First-principles data

We ran HSE06 on r2SCAN geometries on a surplus Ru atom in BPSG with three B and two P atoms per 14 Si atoms (charge state q = +1, arithmetic mean over cells) (remark: not checked against measurements; the glass is a bond-switching model) and found that its barrier to migrate 10 Å from its lowest site is 1.42 eV.
When a free-standing wire, 0.65 nm across and running along [100], of niobium (#229) (6 atoms/cell) is calculated with RPBE on rescaled r2SCAN geometries (remark: this method missed its lab check on elements' work functions), the work function is 3.38 eV.
When the removal of one surface atom as ZrCl4(g) on HCl-exposed hydroxylated m-ZrO2(-111) (starting surface 4.5 bridging OH/nm², HCl uptake 4.5 per nm²) (1.33 nm² supercell) is calculated with r2SCAN+rVV10 (remark: not checked against measurements; a rebuilt layer, which a real surface needn't reach; an upper bound), the removal energy (at the easiest site found, with any ligands taken from the surface) is 7.87 eV.
We ran optB88-vdW//rev-vdW-DF2 on surface-bound CN on the mixed Al/Sc-terminated (111) plane of Al3Sc (supercell area of 1.16 nm²) (remark: not checked against measurements; the surface itself rearranges; may be far too high, as forms that rebuild the surface were set aside) and found that its mean formation energy per adsorbate (6.9 per nm², against CH4(g), NH3(g) and H2(g)) is 1.90 eV, its mean formation energy per adsorbate (7.7 per nm², against CH4(g), NH3(g) and H2(g)) is 1.95 eV and its mean formation energy per adsorbate (8.6 per nm², against CH4(g), NH3(g) and H2(g)) is 2.04 eV.
We ran DD-PBE0 on HSE06 geometries on Si on N's site in wurtzite AlN (P63mc) (charge 0, spin 1/2, about C1 symmetry, nucleus: Al with 3 N at 1.85 to 1.89 Å and 1 Si at 2.26 Å, 2.26 Å from the atom with the most spin) and found that its quadrupole coupling eQVzz/h of ²⁷Al is 5.24 MHz and its net spin on the atom (in its Voronoi cell) is 0.110 electrons.
We ran PBEsol ΔSCF on r2SCAN+rVV10 geometries on a Si atom (in SiH3; bonded to 3 H, and to O of the surface) of reacted SiH4 (split into SiH3 (on Al and O) and H (on Al)) on clean (0001) face of Al2O3 in the alpha phase (at a coverage of 0.73/nm²) (remark: not checked against measurements; other products may be lower) and found that its core-level Si 2p3/2 binding-energy shift (relative to Si bonded to 4 H in gaseous SiH4) is -0.14 eV.
We ran r2SCAN meta-GGA on substitutional Sn neighboring interstitial N (Sn_Si–N_i) in silicon (ground-state structure at each charge state q) and found that its relaxation volume (charge 0) is 16.4 Å³, its slope of the formation energy with tensile biaxial strain in the (001) plane (charge 0, minimum over orientations) is -213 meV/%, its slope of the formation energy with tensile biaxial strain in the (001) plane (charge 0, maximum over orientations) is 49 meV/%, its slope of the formation energy with tensile strain under uniaxial stress along [110] (charge 0, minimum over orientations) is -108 meV/% and its slope of the formation energy with tensile strain under uniaxial stress along [110] (charge 0, maximum over orientations) is 89 meV/%.
We ran r2SCAN meta-GGA on an O atom (bonded to 1 In and 3 Zn; 2.93 Å from the defect) at interstitial H (charge -1; as H on metal; nearest metals Zn at 1.6 Å, Zn at 1.7 Å, Zn at 2.6 Å, Zn at 2.6 Å and Zn at 2.8 Å) in amorphous In-Zn-O with In:Zn = 1:3 (remark: such values missed their lab check; a learned potential made the glass; usually not the lowest form at this charge; includes a lasting rearrangement of the glass) and found that its quadrupole coupling C_Q of ¹⁷O is -1.67 MHz and its field-gradient asymmetry η is 0.35.
When Mn substituting for Cu at the (112)[1-10] symmetric tilt grain boundary in θ-CuAl2 (one solute atom per 0.83 nm²) is calculated with RPBE (remark: not checked against measurements), the segregation energy from a substitutional site in bulk CuAl2 (negative if bound) (most stable site) is -0.46 eV.
We ran transition-state theory on r2SCAN+rVV10 on the reaction H* + H* → H2(g) (recombinative desorption) at two neighbouring top atoms (Ga-H and Ga-H) on H-precovered Al0.25Ga0.75N(0001) (θ(H) = 3/4, in-plane cell area 1.04 nm²) (remark: this method missed its lab check on barriers; one random arrangement of the alloy) and found that its log10 of the rate constant of crossing the barrier in s⁻¹ (700 °C) is 1.5, its log10 of the rate constant of crossing the barrier in s⁻¹ (900 °C) is 3.7 and its log10 of the rate constant of crossing the barrier in s⁻¹ (1100 °C) is 5.3.
When the gas-phase ion-pair formation e⁻ + AlF2(NH2) → AlF2⁺ + NH2⁻ + e⁻ is calculated with B2GP-PLYP-D3(BJ)//ωB97X-D3(BJ) (remark: not checked against measurements), the thermochemical threshold energy at 0 K is 12.59 eV.
We ran r2SCAN on PBEsol geometries on random substitution of carbon by oxygen in tantalum carbide (#225) (12% of C sites, equivalent to 5.8 per 100 total lattice sites) and found that its density of states at the Fermi level is 0.31 states/(eV atom).
When gaseous Y(MeCp)3 is calculated with PBE0-D3(BJ), the dipole moment is 0.79 D, the HOMO energy is -5.45 eV, the theoretical HOMO-LUMO gap is 4.28 eV, the zero-point energy is 877.7 kJ/mol, the standard entropy at 298 K is 585 J/(mol K) and the harmonic wavenumber of the strongest infrared band is 786 cm-1.
When cleavage of the TaBr3–Br bond in gas-phase TaBr4 is calculated with B2GP-PLYP-D3(BJ)//ωB97X-D3(BJ) (remark: not checked against measurements; a ground state's spin is unsure), the bond dissociation energy at 0 K is 3.98 eV.
We ran r2SCAN on HSE06 geometries on interstitial Ti (Ti_i) in β-silicon nitride (charge 0, spin 1, about Ci symmetry, nucleus: Ti with 6 N at 2.44 to 2.46 Å and 6 Si at 2.71 to 2.81 Å, part of the defect and with the most spin) (remark: this charge is never the stable one) and found that its net spin on the atom (in its Voronoi cell) is 1.621 electrons.
When 3C-SiC (F-43m) with Ga on 3.7% of the Si sites (1.8×10²¹ cm⁻³) (periodic array of neutral dopants, at the undoped r2SCAN lattice) is calculated with r2SCAN meta-GGA (remark: the same calculation in HSE06 missed its lab check), the change from spin-orbit coupling in the optical effective mass (undoped host with as many holes in rigid bands) is 0.0 %.